Simulation summary

| Formula | Symmetry | System | Functional | Remark | Result |
|---|---|---|---|---|---|
| baddeleyite-type hafnium oxide | - | $\mathrm{H_{i}}$–$\mathrm{v_{O}}$ complex, charge -1, at a 4-fold site of O, C1 symmetry, local vibrational mode: the 2nd highest of 3 | PBEsol at r2SCAN's lattice | - | ω$_{harm}$ 1144 1/cm |
| amorphous In-Ga-Zn oxide (In:Ga:Zn = 5:1:6) | - | Zn atom (bonded to 4 O at 1.94 to 2.02 Å) (the lower in coupling of 2 such), defect-free, quenched sample 2 | HSE06 on r2SCAN geometries | such values missed their lab check; a learned potential made the glass | C_Q(⁶⁷Zn) -20.2 MHz |
| aluminum nitride | - | $\mathrm{O_{N}}$ center, q = -1, O displaced from the lattice site, without electron-phonon scattering, isotropic average | r2SCAN + T-matrix and Boltzmann transport | this method missed its lab check on dopants that give free carriers; the defect's scattering is probably a little low | defect density threshold for 10% suppression of κ$_{ph}$ at T = 300 K 2.9e+18 per cm³; defect density threshold for 50% suppression of κ$_{ph}$ at T = 300 K 4.5e+19 per cm³ |
| non-crystalline InGaZnO$_4$ | - | O atom (bonded to 2 In, 1 Ga and 1 Zn at 1.89 to 2.30 Å), defect-free quenched configuration #1 | r2SCAN with semicore states | such values missed their lab check; a learned potential made the glass | C_Q (e²qQ/h) of ¹⁷O -2.78 MHz |
| hydroxylated α-Al2O3(0001), with 15.3 bridging OH per nm² | - | reaction O-H* + AlMe2(OiPr) → O-AlMe2* + iPrOH (first ligand exchange), calculated in a cell of 1.37 square nanometers | r2SCAN+rVV10 | not checked against measurements | reactant E$_{ad}$ (negative for exothermic adsorption) -2.27 eV; reaction energy from separated reactants to separated products -0.65 eV; reaction energy from separated reactants to separated products at the most favorable site found -1.10 eV; energy of reaction with all products still adsorbed, relative to the isolated reactants -2.06 eV; energy required to desorb the gaseous product 1.41 eV |
| Al$_6$Re | Cmcm | $\mathrm{v_{Al}}$ center | r2SCAN | not checked against measurements | ΔV$_m$ along a -1.2 Å³; attempt frequency for hops along the a axis (Vineyard theory) 3.5 THz; absolute value of the saddle-point imaginary phonon frequency for diffusion along a 2.4 THz |
| 2H-MoS2 | P63/mmc | O on S's site next to P on S's site, 2H polytype, at the measured lattice, charge -1, atom: O with 3 Mo at 2.06 Å, part of the defect | r2SCAN ΔSCF | such values missed their lab check | ΔE$_B$(O 1s) relative to O_S (q = 0) -0.48 eV; initial-state component of the O 1s XPS chemical shift, referenced to oxygen substituting for sulfur in the 0 charge state -0.48 eV; final-state component of the O 1s CLS (vs. O_S with q = 0) 0.00 eV |
| the aqueous equilibrium [WOF6]²⁻ + HF ⇌ [WF7(OH)]²⁻ | - | - | PBE0-D3(BJ)/SMD//B3LYP-D4 with 12 explicit outer waters | not checked against measurements, and ωB97M-V/SMD's mean absolute error on binding constants is 1.8 log units | decimal logarithm of the equilibrium constant K at 25 °C -16.1 |
| alpha-quartz silica | P3$_2$21 | $\mathrm{N_{O}}$–$\mathrm{Mg_{Si}}$ complex, charge 0, spin 1/2, about C1 symmetry, nucleus: O with 1 Si at 1.56 Å and 1 Mg at 1.85 Å, 2.85 Å from the atom with the most spin | PBEsol on HSE06 geometries | - | isotropic ¹⁷O HFCC -2.52 MHz; anisotropic ¹⁷O hyperfine coupling constant b (A∥ = a + 2b) -4.95 MHz; e²qQ/h for ¹⁷O -2.12 MHz; net spin within the atom's Voronoi cell 0.030 electrons |
| S diffusion along the Σ9 (221)[1$\bar{1}$0] STGB in fcc Ag | - | - | PBEsol | the same calculation in r2SCAN missed its lab check | activation energy for diffusion along [1$\bar{1}$0] (including any defect formation energy) 0.59 eV; activation energy for diffusion along [11$\bar{4}$] (including any defect formation energy) 1.03 eV |
| the aqueous cleavage of the In-P bond of In(OH)2(H2O)-PH2 (a cluster model of InP) by H2SO4 | - | 3 further explicit waters, etchant at 1 mol/L, its parts already together, a path on which the metal first binds the new group | r2SCAN-D4/SMD//B3LYP-D4 | this method missed its lab check; the metal has fewer neighbors than in many solids, so may react far more easily than its film; the metal may hold too few waters; ωB97M-V's barriers on metals are below measured ones | overall free-energy barrier ΔG‡ (25 °C, largest climb from the reactants or any earlier minimum) 68.6 kJ/mol; log10 of the reaction rate per bond in 1/s from the Eyring equation at 25 °C with the preassociated etchant complex at 1 M 0.8 |
| heterogeneous reaction MoBr$_4$(gas) + 2 H$_2$(gas) → Mo(solid) + 4 HBr(gas) | - | - | ωB97M-V with measured sublimation enthalpies | this method missed its lab check | ΔH(298 K) of reaction -0.33 eV |
| freestanding (100)-oriented antipolar Pbca ZrO$_2$ thin film with a thickness of 6 cation layers | - | orientation given for a 10.1 × 5.3 × 5.1 Å bulk cell, each surface with 2 NH in place of 2 O per 27 Å² | HSE06 on r2SCAN+rVV10 geometries | not checked against measurements; sensitive to the arrangement of H; the k-mesh can miss a band edge | electron affinity from the bulk CBM, averaged over both surfaces 1.50 eV |
| CH$_2$ adsorbate on a clean NiAl(110) substrate | - | molecular adsorption, coverage 1.08 nm⁻² | RPBE | - | shortest interfacial C-Ni bond, adsorbate C to substrate Ni 1.99 Å |
| AlN in the flat-layer P6_3/mmc-type hexagonal structure (planarity imposed), with Zn on 8.33% and V on 4.17% of cation sites | - | zero pressure, one Al$_{42}$Zn$_4$V$_2$N$_{48}$ SQS | r2SCAN+rVV10 | not checked against measurements | energy referenced to the wurtzite polymorph 212.7 meV per formula unit |
| O vacancy with added F near the amorphous SiO$_2$/amorphous InGaZnO$_4$ interface (model 2) | - | d$_{int}$ = 1.7 Å (in a-SiO$_2$, from interface #1) | HSE06 | one site in one model; includes a wider rearrangement of the stack; a nearby site is lower; a lower state of another sort isn't counted; not checked against measurements | fluorine binding energy (positive when bound, relative to the free atom) for E$_F$ at the top of the valence band of amorphous InGaZnO$_4$ 3.95 eV; fluorine binding energy (positive when bound, relative to the free atom) for a midgap Fermi level in amorphous InGaZnO$_4$ 5.26 eV |
| ion-pair production in the gas phase (e + RuCl(CO)$_3$ → Ru(CO)$_3$⁺ + Cl⁻ + e) | - | - | PBE0-D3(BJ)//ωB97X-D3(BJ) | not checked against measurements | thermodynamic energy threshold E$_{thr}$ at 0 K 7.46 eV |
| Si2=N• dangling bond near the Si$_2$N$_2$O/Si(001) interface | - | 4.6 Å into the amorphous Si2N2O from interface 1, total charge 0, reaction: N• + H2 → N-H + H | r2SCAN | one path at one site in one model; not checked against measurements | reverse reaction barrier 0.43 eV |
| clean In$_2$O$_3$(111), bixbyite (D5_3) structure | - | ligand transfer O* + SOCl2 → O-SOCl* + Cl*, which hands Cl to a top In atom (originally bonded to 5 O), simulation cell with a 1.78 nm² cross-section parallel to the surface | r2SCAN+rVV10 | - | TS Bader partial charge on the reacting In atom 1.93 e; TS Bader partial charge on the reacting O atom -1.13 e; TS Bader partial charge on the reacting S atom 1.84 e; TS Bader partial charge on the reacting Cl atom -0.56 e |
| dinickel silicide | Pnma | F at a vacancy trap on the Ni sublattice, the lowest of the inequivalent Ni sites, F next to 1 Si, including the vacancy's formation, F taken from HF with release of H2, removed Ni referred to the pure element | r2SCAN+rVV10 on rescaled r2SCAN geometries | not checked against measurements | solution energy without ZPE correction 3.08 eV; ΔE$_{sol}$ (with r2SCAN ZPE correction) 3.02 eV |
| zinc-blende GeSi | F$\bar{4}$3m | $\mathrm{H_{i}}$–$\mathrm{v_{Si}}$ complex, an ordered alloy, charge 0, spin 1/2, about Cs symmetry, nucleus: Si with 4 Ge at 2.40 to 2.41 Å, 2.4 Å from the atom with the most spin, mean of 2 alike | PBEsol on HSE06 geometries | the isotropic part lacks core polarization | A$_{iso}$(²⁹Si) -7.99 MHz; anisotropic ²⁹Si hyperfine constant b (A∥ = a + 2b) -3.46 MHz |
| magnesium aluminate spinel | - | $\mathrm{Cu_{Mg}}$ center | r2SCAN | the spin is unsure | unpaired electron number in the q = +2 state 3; unpaired electron number in the q = +1 state 2; unpaired electron number in the q = 0 state 1; unpaired electron number in the q = -1 state 0.0; on-site magnetic moment of Cu in the +2 charge state, integrated over the PAW sphere 1.00 μ_B; on-site magnetic moment of Cu in the +1 charge state, integrated over the PAW sphere 0.94 μ_B |
| glassy Al$_2$SiO$_5$ | - | reaction Si-O + NH3 → Si-NH2 + H-O of one molecule with one Si-O bond, for cleavage of one 1.6 Å bond chosen for its low final-state energy, with attack on Si bound to 4 O and the leaving O bridging 1 Si and 1 Al at 156° | r2SCAN on r2SCAN+rVV10 geometries | barely checked against measurements; a learned potential made the glass; other bonds change too; probably about 0.2 eV too low, to judge by coupled cluster on molecules; the search is unsure in glasses with a metal; the highest of 3 saddles; a higher saddle may lie on the way | transition state energy E$_{TS}$ (referenced to the free gas and pristine glass) 1.29 eV |
| gas-phase dissociative electron attachment e⁻ + Sn(nBu)Cl2 → SnCl2⁻ + nBu | - | - | ωB97M-V//ωB97X-D3(BJ) | not checked against measurements | thermodynamic energy threshold E$_{thr}$ at 0 K -0.68 eV |
| gallium arsenide | - | $\mathrm{Hf_{Ga}}$ center, defect charge +1, concentration 1e20 cm⁻³, carrier-phonon scattering not included | PBEsol (partly with r2SCAN force constants) + T-matrix and Boltzmann transport | the same calculation in r2SCAN missed its lab check on dopants that give free carriers; from a small supercell, whose images affect the defect strongly | lattice thermal conductivity κ$_L$ at 300 K in the mass-only approximation for defect scattering 23.4 W/mK |
| an isolated pair of neutral F and Cs atoms | - | lowest electronic state found, relative to the separate atoms | scalar-relativistic CCSD(T) | not checked against measurements | E$_{int}$ at R = 0.2 Å 8869.3 eV; E$_{int}$ at R = 0.25 Å 5462.8 eV; E$_{int}$ at R = 0.3 Å 3618.8 eV; E$_{int}$ at R = 0.35 Å 2526.3 eV; E$_{int}$ at R = 0.4 Å 1804.3 eV; E$_{int}$ at R = 0.45 Å 1305.5 eV |
| CHClI + Cl channel of gas-phase CHCl$_2$I dissociation | - | - | r2SCAN-D4//ωB97X-D3(BJ) | not checked against measurements | dissociation energy at 0 K 2.96 eV |
| elementary step AlH(hfac)* → hfac* + AlH* over Ir(111) | - | hfac: hexafluoroacetylacetonate | RPBE//rev-vdW-DF2 | a bond is so stretched that an adsorbate may be little more than its pieces | forward activation barrier from the adsorbed reactant 1.76 eV |
| a shorted capacitor of tetragonal (P4mm) BaTiO3 (001) between Pt(001) electrodes | - | 25 cation planes thick, ending in TiO2, fcc Pt strained to fit the film, abrupt single-domain model | RPBE on r2SCAN+rVV10 geometries | the same calculation in HSE06 missed its lab check; carriers spilled into the film in r2SCAN+rVV10, so barriers and fields reflect a pinned band edge, not the interface | n-type SBH (polarization away from the interface) 0.29 eV; electron Schottky barrier height with polarization pointing toward the interface -0.23 eV; hole Schottky barrier height with polarization pointing away from the interface 1.61 eV; hole SBH at the interface on the head side of the polarization vector 2.13 eV |
| cleavage of hydrogen from surface-bound RuH(PF$_3$)$_3$, with Ru(PF$_3$)$_3$ and H both staying adsorbed, on RuAl(100) terminated by aluminum | - | - | harmonic transition-state theory on RPBE//rev-vdW-DF2 | - | log10(k$_f$/s⁻¹) at 200 °C 6.9; log10(k$_f$/s⁻¹) at 300 °C 8.1; log10(k$_f$/s⁻¹) at 400 °C 8.9; 300 °C reverse rate constant per site at unit coverages, log10(k/s⁻¹) 2.6 |
| tantalum nitride | P$\bar{6}$m2 | WC-type phase, hydrostatically compressed to 8 GPa, then sheared along [1$\bar{1}$00] on (0001), other stresses kept at their preload values, stress and strain measured from the preloaded state | PBEsol | not checked against measurements | τ$_{ideal}$ (true shear stress, first peak) 31.4 GPa; engineering shear strain γ$_m$ corresponding to the stress maximum 15.7 % |
| clean Si0.25Ge0.75(001)-2×1 | - | band of the bend of SiH bonded to two Cl and Si (the higher in wavenumber of 2 such; one mode per cell) at the reacting site after the step SiH2Cl2(g) → SiHCl2* + H* (at the two atoms of one dimer (bare Si and bare Si)), cell covering 2.5 square nanometres | r2SCAN+rVV10 | the product may have lower forms | harmonic vibrational wavenumber ν̃ 779 1/cm |